DFT results

Be4Ti4N7 [P-3m1] by DFT (r2SCAN) → cell volume per atom 8.4 Å^3/atom
CdFeF4 [C2/c] by r²SCAN+U → cell volume per atom 12.6 Å^3/atom
Na2BaSn [Pmmn] by DFT (PBE) → magnetization M 0.00 Bohr magnetons per atom
Pr2MgO4 [Cmce] by DFT (r2SCAN) (remark: 4f moments left out) → magnetization M 0.00 Bohr magnetons per atom
ThHfP2 [R-3m] by the learned potential PET-MAD, at its own relaxed structure and not DFT's → volume after relaxation with a machine learning potential 21.27 Å^3/atom, MLIP formation energy (MLIP-relaxed structures) -1.502 eV/atom, machine-learned force field energy above the hull of competing phases at MLFF-optimised geometries 72 meV/atom
Ni3ZnAl2 [P-3m1] by DFT (PBE) → rigidity modulus 54 GPa, elastic modulus 144 GPa
NaMgAs [Pnma] by DD-RSH-CAM with spin-orbit coupling → computed energy band gap 2.09 eV
Sc3CoNi2Sb3 [Imm2] by DFT (r2SCAN) → magnetization M 0.00 Bohr magnetons per atom
Bi2IrI3 [C2/m] by r²SCAN+rVV10 → cell volume per atom 33.8 Å^3/atom
InTaS3I [P-1] by r²SCAN+rVV10 → magnetization M 0.00 Bohr magnetons per atom
CsMnTiBr6 [P312] by r²SCAN+U+rVV10 (remark: the magnetic order is undecided) → maximum local magnetic moment 4.55 μB, magnetisation μ0M 0.21 T, E(lowest non-FM order) − E(FM) 0.0 meV per magnetic atom
RuPb2H6 [Fm-3m] by r²SCANh → computed energy band gap 2.22 eV
Mn3CrS4 [C2/c] by DFT (r2SCAN) → magnetization M 0.00 Bohr magnetons per atom
Ca2CdSnS4 [I4/mmm] by hybrid DFT (HSE06) → computed energy band gap 0.00 eV
Nb2Rh4ZnGa [P4/mmm] by DFT (r2SCAN) → density ρ 10.29 g/cc, E_hull (compound itself excluded from the hull) 82 meV/atom, cohesive energy 5.43 eV/atom, DOS(EF) 0.80 per eV per atom
Na10Mn13P12 [P-4m2] by DFT (r2SCAN) → density ρ 3.35 g/cc, E_hull (compound itself excluded from the hull) 6 meV/atom, cohesive energy 3.35 eV/atom
Rb2MgZnBr6 [P4/m] by HSE06, on PBEsol's cells → pressure coefficient of the HSE06 band gap 165.9 meV per GPa
Cr3Rh3SiP2 [P-62m] by DFT (PBE) → density ρ 7.57 g/cc, E_hull (compound itself excluded from the hull) 52 meV/atom, cohesive energy 5.11 eV/atom, DOS(EF) 0.72 per eV per atom
Li3Ni5Si2 [R-3m] by DFT (r2SCAN) → magnetization M 0.14 Bohr magnetons per atom
LiAlF4 (lithium tetrafluoroaluminate) [Cccm] by hybrid DFT (HSE06) → computed energy band gap 9.80 eV
Y2NiPtO6 [P21/c] by DFT (PBE) → cell volume per atom 11.7 Å^3/atom
Ba2ZnMoO6 [Fm-3m] by r²SCAN+U → computed Eg^dir 2.76 eV
LiBe2P2N5 [Cmc21] by DFT (r2SCAN) → density ρ 3.15 g/cc, E_hull (compound itself excluded from the hull) 29 meV/atom, cohesive energy 5.05 eV/atom
CsHgInF6 [Pmmm] by r²SCAN+rVV10 → magnetization M 0.00 Bohr magnetons per atom
maldonite (Au2Bi) by DFT (r2SCAN) → magnetization M 0.00 Bohr magnetons per atom
CuMnSeI [P3m1] by hybrid DFT (HSE06) → computed Eg^dir 3.22 eV
SrTa2O6 (strontium metatantalate) [Aea2] by DFT (PBE) → magnetization M 0.00 Bohr magnetons per atom
AgFeSiO4 [I-4] by r²SCAN+rVV10 → computed energy band gap 1.93 eV
MgBe2TeO6 [Pc] by DFT (r2SCAN) → magnetization M 0.00 Bohr magnetons per atom
Ta3As2O10F [C2] by hybrid DFT (HSE06) → computed Eg^dir 4.30 eV
NaCuFe2S4 [P21/m] by DFT (r2SCAN) → maximum local magnetic moment 3.29 μB, magnetisation μ0M 0.00 T, E(lowest non-FM order) − E(FM) -441 meV per magnetic atom
Sr3BiO3I3 [P21/m] by r²SCAN+rVV10 → magnetization M 0.00 Bohr magnetons per atom